Compound	System	Theory	Remark	net Pt deposition per ALD cycle at 400 °C [atoms/nm²]	net Si deposition per ALD cycle at 400 °C [atoms/nm²]
two-step thermal ALD of PtSi on the Si termination of PtSi(011) (axis convention b < a < c) with the PtCl₂(CO)₂ half-cycle followed by the SiH₃N(CH₃)₂ half-cycle	doses: 10 Pa for 2 s then 100 Pa for 10 s, with 5 s purges	a mean-field microkinetic model on r2SCAN+rVV10//rev-vdW-DF2 (worse than guessing on published processes)	this model missed its lab check; growth from the precursor alone may be false; the model has no sink for the precursor's carbon, so any that stays limits growth; some by-products' volatility is assumed; saturation is unsure, as dense layers rebuild the surface; self-limited growth; the amount may depend on the film's assumed reach	18	18